Q: What does DFT (LDA) give for tetragonal Cr₂B?
A: The density of states within about 0.4 eV of the Fermi level is 0.804 states/eV per atom.

Task: estimate the DFT-PBEsol result for monoclinic La₂YFe₃Si₆ (#12) (+2.25% shear strain between [100] and [010]).
Answer: density of states within about 0.4 eV of the Fermi level 0.737 states/eV per atom, energy relative to the unstrained cell 1.891 meV/atom and shear stress 1.562 GPa

Task: estimate the BEEF-vdW result for tetragonal NbTaC₂ (#99).
Answer: density of states within about 0.4 eV of the Fermi level 0.328 states/eV per atom

Task: estimate the DFT (LDA) result for trigonal TiMo₃S₂Se₆ (#156).
Answer: density of states within about 0.4 eV of the Fermi level 0.158 states/eV per atom

Task: estimate the DFT-PBEsol result for orthorhombic FeSbO₄ (#65) (remark: doubtful: it relaxed to a cell whose proportions differ from the given one's by over 8%).
Answer: density of states within about 0.4 eV of the Fermi level 0.390 states/eV per atom, spin polarisation near the Fermi level -45.94 %, highest zone-centre vibration of the computed cell 668.8 cm⁻¹ and largest spin moment on one atom 3.633 μB

Q: What does DFT (LDA) give for orthorhombic CaZn₂AlGa (#22)?
A: The density of states within about 0.4 eV of the Fermi level is 0.335 states/eV per atom and the energy of mixing from CaZn2Al2 and CaZn2Ga2 in the I4/mmm structure is -4.381 meV/atom.

Q: What does hybrid DFT (HSE06) give for orthorhombic SrCoIn₂ (#63)?
A: The density of states within about 0.4 eV of the Fermi level is 0.546 states/eV per atom and the highest zone-centre vibration of the computed cell is 182.9 cm⁻¹.

Q: What does DFT (LDA) give for PdTe2 (P-3m1)?
A: The density of states within about 0.4 eV of the Fermi level is 0.471 states/eV per atom.

Q: What does hybrid DFT (HSE06) give for rhombohedral BaCa₂Si₆ (#148)?
A: The density of states within about 0.4 eV of the Fermi level is 0.127 states/eV per atom.

Task: estimate the rVV10 result for rhombohedral CoRh₃Se₈ (#166).
Answer: density of states within about 0.4 eV of the Fermi level 0.795 states/eV per atom, elastic constant C11 90.55 GPa, elastic constant C12 56.44 GPa, elastic constant C13 27.71 GPa, elastic constant C33 68.59 GPa and elastic constant C44 -2.22 GPa

Q: What does DFT-PBEsol give for cubic IrPt₃Sn₈ (#221) (remark: doubtful)?
A: The density of states within about 0.4 eV of the Fermi level is 0.374 states/eV per atom and the energy of mixing from PtSn2 and IrSn2 in the Fm-3m structure is -16.38 meV/atom.

Q: What does WC give for tetragonal NbWRu₆Si₄ (#139) (+1% uniaxial strain along [001])?
A: The density of states within about 0.4 eV of the Fermi level is 0.529 states/eV per atom.

Q: What does PBEsol+SOC give for tetragonal ZrTiCo₆Al₄ (#139)?
A: The density of states within about 0.4 eV of the Fermi level is 0.700 states/eV per atom, the largest spin moment on one atom is 0.416 μB and the largest orbital moment on one atom, in size is 0.014 μB.

Q: What does DFT (r2SCAN) give for orthorhombic W₃Ta₈Mo (#71) (at 4 GPa)?
A: The density of states within about 0.4 eV of the Fermi level is 0.902 states/eV per atom.

Task: estimate the DFT-PBEsol result for tetragonal BeZnPb₂As₄ (#82).
Answer: density of states within about 0.4 eV of the Fermi level 0.118 states/eV per atom and highest zone-centre vibration of the computed cell 511.8 cm⁻¹

Q: What does AM05 give for Ba3Sc2ZrO9 (P-3m1)?
A: The density of states within about 0.4 eV of the Fermi level is 0.816 states/eV per atom.

Task: estimate the HSEsol result for hexagonal Ta₄Ni₃ (#191).
Answer: density of states within about 0.4 eV of the Fermi level 0.652 states/eV per atom and highest zone-centre vibration of the computed cell 337.6 cm⁻¹

Task: estimate the PBEsol+SOC result for monoclinic NiWS₄ (#13).
Answer: density of states within about 0.4 eV of the Fermi level 0.608 states/eV per atom

Q: What does HSE03+SOC give for rhombohedral Ti₆NbMoC₄ (#160)?
A: The density of states within about 0.4 eV of the Fermi level is 0.549 states/eV per atom.

Q: What does DFT (LDA) give for Ti4S5Se3 (Pm)?
A: The density of states within about 0.4 eV of the Fermi level is 0.331 states/eV per atom.

Q: What does hybrid DFT (HSE06) give for Pt4AlGa3Ge4 (P-43m) (+1% uniaxial strain along [001])?
A: The density of states within about 0.4 eV of the Fermi level is 0.256 states/eV per atom, the energy relative to the unstrained cell is 0.300 meV/atom and the uniaxial stress, positive in tension is 0.552 GPa.

Task: estimate the AM05 result for orthorhombic TiCo₂Pt (#65).
Answer: density of states within about 0.4 eV of the Fermi level 0.949 states/eV per atom, spin polarisation near the Fermi level -58.21 % and largest spin moment on one atom 1.089 μB

Q: What does hybrid DFT (HSE06) give for monoclinic In₃Te₂S₂ (#12)?
A: The density of states within about 0.4 eV of the Fermi level is 0.201 states/eV per atom.

Q: What does HSEsol give for tetragonal Zr₂FePd (#123)?
A: The density of states within about 0.4 eV of the Fermi level is 0.629 states/eV per atom, the spin polarisation near the Fermi level is -3.67 % and the largest spin moment on one atom is 2.779 μB.